Computed values

When a Hf atom (in a molecule with no bond to the surface; bonded to 4 N) of intact adsorbed Hf(NEtMe)4 on α-cristobalite SiO2 (101) with silanol number αOH = 4.9 nm⁻² (single silanols) (coverage 0.61 per nm²) is calculated with r2SCAN ΔSCF on r2SCAN+rVV10 geometries (remark: its lab check passed, but had no case like this; its calibration, in a metal, may not carry over; at best metastable, as a reacted form is lower; less sure for a transition metal in a compound), the core-level Hf 4f7/2 binding energy (from the vacuum level of the adsorbate-free surface, calibrated to one measured line) is 20.37 eV.

When O_i in an W(110)/a-Al2O3/W(110) stack (1.5 Å from the electrode's outer plane at interface 2, 8.8×10¹³ per cm²) is calculated with DFT-r2SCAN (remark: one site in one model; only its sign was checked against measurements), the shift of the electron barrier (positive if the effective work function rises) is 0.18 eV.